Calculated properties

| formula | system | theory | remark | solution energy E_sol (gas-phase reference, negative = bound) [eV] |
|---|---|---|---|---|
| low-density a-SiO₂ | one HF molecule, at one cell's lowest site, centred 2.49 Å from the nearest atom of the undisturbed glass, closest contact H to O 1.59 Å | r2SCAN on r2SCAN+rVV10 geometries | not checked against measurements; the glass is a bond-switching model | -0.41 |